First-principles data

Task: estimate the PET-MAD scaled to r2SCAN, in a cluster expansion on structures that the potential relaxed and DFT didn't result for Sc3Mg7N2 (space group R-3m) (pair: Mg Sc).
Answer: chemical ordering energy from a cluster expansion fitted to a machine-learning potential and rescaled to DFT 316 meV/atom